Calculated properties

We ran ωB97X-D3(BJ) on the reactant complex of the gas-phase ligand exchange TaI5 + Al(N(CH3)2)3 → Ta(N(CH3)2)I4 + Al(N(CH3)2)2I (singlet) and found that its Al-I internuclear distance for the bond formed in going from reactants to products is 3.22 Å and its Al-I MBO (bond formed on reaction) is 0.16.

When the recoil ejection of Cl from the surface of MgO(100) with 2 Cl substituted for each O at 0.7 per nm², from the bare surface (5.393 eV primary knock-on atom Cl in the topmost position, 2 Cl–Mg bonds to the slab, directed along the normal toward vacuum, 1.41 nm² cell, 0 K, one simulation) is calculated with r2SCAN molecular dynamics, the potential energy change at 9.72 fs is 0.41 eV, the potential energy change at 20.41 fs is 1.03 eV, the potential energy change at 29.93 fs is 1.44 eV and the potential energy change at 42.03 fs is 1.85 eV.

When a Zn atom (bonded to 4 O; 2.41 Å from the defect) at interstitial H (charge -1; as a hydroxyl; nearest metals Zn at 2.4 Å, Zn at 2.4 Å, Zn at 2.4 Å, Ga at 2.6 Å and In at 2.7 Å) in non-crystalline In–Ga–Zn oxide with [In]:[Ga]:[Zn] = 5:1:6 is calculated with r²SCAN (remark: not checked against measurements; a learned potential made the glass; it may ionize in a larger cell; metals trap two of the electrons, and in HSE06 such forms are almost never as stable as charge +1; includes a lasting rearrangement of the glass; without the cell's charged background, about 0.2 eV higher per unit of positive charge; with the core hole its sign may differ), the Zn 1s XPS binding energy shift (initial-state approximation) referenced to the mean of all Zn sites in the defect-free film is 0.17 eV and the initial-state contribution to the Zn 1s binding energy shift, referenced to the same atom with no defect present is 0.26 eV.

We ran B3LYP-D4/C-PCM on the third transition state in the aqueous cleavage of the Si-O bond of Si(NH2)(OH)2-OSiH3 (a cluster model of silicon oxynitride) by acid hydrolysis with H3O⁺ (3 further explicit waters, etchant at 1 mol/L, associative path; at this point: H transfer) and found that its magnitude of the unstable-mode frequency is 407 cm^-1.

When interstitial Au in wurtzite GaN (P63mc) (charge 0, spin 1/2, about C1 symmetry, nucleus: N with 4 Ga at 1.91 to 1.97 Å, 1.91 Å from the atom with the most spin) is calculated with HSE, the ¹⁴N Fermi contact hyperfine constant is 31.4 MHz, the ¹⁴N anisotropic hyperfine constant b (A∥ = a + 2b) is 4.33 MHz, the CQ(¹⁴N) is -1.14 MHz, the nuclear quadrupole coupling asymmetry η is 0.74, the Voronoi spin population of the atom is 0.086 electrons and the s contribution to the site's PAW-sphere spin magnetisation is 0.011 electrons.

We ran r²SCAN on interstitial Zn in ZrSiO4 (I41/amd) (remark: this charge state isn't settled) and found that its Bader charge of the Zn atom in charge state -1 is 0.38 e and its Bader charge of the Zn atom in charge state -2 is 0.44 e.

When gaseous Ga2(C5H9O2)2(C4H9)4 in the saturated vapor over solid Ga2(C5H9O2)2(C4H9)4 (C5H9O2 has SMILES [O-]CC1CCCO1, C4H9 has SMILES [CH2-]C(C)C) (hypothetical molecular crystal isostructural with the Al analogue, space group P-1, 1 f.u. per primitive cell) is calculated with r2SCAN-D4//rev-vdW-DF2 (remark: the same calculation in rev-vdW-DF2 missed its lab check on differences between like compounds; melting and decomposition are ignored; this method overstates metal-organics' vapor pressures, on average over tenfold), the mole fraction in the saturated vapor at a total pressure of 1 Torr is 1.

We ran PBEsol on HSE06 geometries on the La_Al-Mg_Al associate in α-alumina (charge 0, spin 1/2, about C1 symmetry, nucleus: Mg with 6 O at 1.89 to 2.27 Å, part of the defect, 2.27 Å from the atom with the most spin) (remark: the sign means little, as η is near 1) and found that its ²⁵Mg nuclear quadrupole coupling constant is 8.20 MHz.

We ran rev-vdW-DF2 on r2SCAN+rVV10 geometries on the reaction Si-C + CH3OH → Si-OCH3 + H-C of one molecule with one Si-C bond in a-SiC:H (42 at.% H, Si₄₀C₄₄H₆₀) (single Si–C bond (1.91 Å) selected for a low-lying transition state, with the Si under attack coordinated by 1 H + 3 C and the leaving C coordinated by 1 H + 3 Si, angles to the bond 101°, 103° and 131°) (remark: the same calculation in r2SCAN+rVV10 missed its lab check on reaction energies; the glass is a bond-switching model) and found that its reaction energy ΔE referenced to the isolated molecule and the bare glass, negative if favorable is -1.09 eV.

When Nb on Hf's site next to Sn on Hf's site in monoclinic HfO2 (P21/c) (charge 0, spin 1/2, about C1 symmetry, nucleus: O with 3 Hf at 2.14 to 2.25 Å and 1 Sn at 2.21 Å, 4.0 Å from the atom with the most spin) is calculated with HSE, the smallest-magnitude principal value of the ¹⁷O hyperfine tensor is -4.04 MHz, the intermediate-magnitude principal value of the ¹⁷O hyperfine tensor is -4.29 MHz, the ¹⁷O A-tensor eigenvalue of largest magnitude is -6.40 MHz and the core spin-polarisation contribution to A_iso(¹⁷O) is 0.53 MHz.

We ran harmonic transition-state theory on rev-vdW-DF2 on the elementary step Ir(CH₂CHCH₂)(CO)₃* → Ir(CH₂CHCH₂)(CO)₂* + CO* over Ir(111) in the presence of 5.6 preadsorbed NH species per nm² (A = 1.61 nm²) (remark: this method missed its lab check on clean surfaces' barriers; the layer has a lower arrangement that the search missed; the layer rearranges into a higher form than its reference, and a lower one may exist; the search may have missed a lower arrangement of the layer; may be too fast, as any rise to the separated fragments isn't counted) and found that its log10(sr) at 300 °C, with sr the reactive sticking coefficient without blocking by the layer is 0.0.

When the reaction Cu(hfac)2(g) + CH3CH2OH(g) → Cu(s) + 2 Hhfac(g) + CH3CHO(g) (Hhfac: hexafluoroacetylacetone (enol), hfac: hexafluoroacetylacetonate) is calculated with optB88-vdW//rev-vdW-DF2 (remark: this method missed its lab check, putting depositions too far uphill), the ΔEel for the reaction is -0.02 eV, the free energy change of the reaction at 200 °C, 1 bar of each gas is -1.06 eV, the free energy change of the reaction at 300 °C, 1 bar of each gas is -1.25 eV and the free energy change of the reaction at 400 °C, 1 bar of each gas is -1.43 eV.

When a Ga atom (bonded to 4 O; 3.80 Å from the defect) at an O vacancy with one H 3.4 Å away (charge +1; as H on metal; the missing O was bonded to 2 Ga and 1 Zn; the metals nearest to the vacant site are Ga at 1.7 Å, Ga at 2.0 Å, Zn at 2.1 Å, Ga at 3.3 Å and Zn at 3.4 Å) in amorphous gallium-zinc oxide (2:1 Ga:Zn) is calculated with r²SCAN (remark: not checked against measurements; a learned potential made the glass; without the cell's charged background, about 0.2 eV higher per unit of positive charge; with the core hole its sign may differ), the Ga 1s XPS binding energy shift (initial-state approximation) referenced to the mean of all Ga sites in the defect-free film is -0.20 eV and the initial-state contribution to the Ga 1s binding energy shift, referenced to the same atom with no defect present is -0.39 eV.

When Co_Ti in anatase titanium dioxide (I4₁/amd, No. 141) (net magnetization 3 μB (q = +2), 2 μB (q = +1), metastable geometry for q = +2) is calculated with HISS (remark: the same atoms are lower as another defect; such values missed their lab check), the ΔE_rel at q = +2, initial geometry q = +1 is 1.25 eV, the electron–phonon coupling strength (Huang–Rhys factor) in charge state +2, from the geometry of charge state +1 is 29, the effective phonon energy at charge +2, +2/+1 configuration coordinate is 38 meV, the ΔE_rel at q = +1, initial geometry q = +2 is 1.25 eV, the electron–phonon coupling strength (Huang–Rhys factor) in charge state +1, from the geometry of charge state +2 is 27 and the effective phonon energy at charge +1, +2/+1 configuration coordinate is 41 meV.

When Se solute atom at a CSL interface of Cu(111) and Ru(0001) (0.72 nm² of interface per solute atom, supercell with 13:12 surface cells, rotation angle 16.1°, in-plane strains in Ru of -2.7% and -2.7%) is calculated with RPBE (remark: the same calculation in r2SCAN missed its lab check; an idealized interface, with no sites tried inside the Ru; the conductor would break within itself first), the free-surface minus interface segregation energy per solute atom (Rice-Wang, negative = embrittling), with the solute on the Ru fracture surface is -2.65 eV.

When Cu₃Sn(100) surface (Pmmn, No. 59) (D0a structure, axes b < c < a, 16.4 Å slab, relaxed in the 1×1 cell, cut between atomic planes 1.35 Å apart, with Cu and Sn outermost on one side and Cu on the other, on the side cut with Cu outermost, for the Sn atom 0.93 Å below the outermost atom) is calculated with r²SCAN, the atomic displacement along the outward surface normal from the bulk-truncated position is 0.17 Å, the lateral atomic relaxation from the bulk-truncated position is 0.06 Å, the Bader effective charge Q is 0.25 e and the shortest Sn-Cu interatomic distance is 2.546 Å.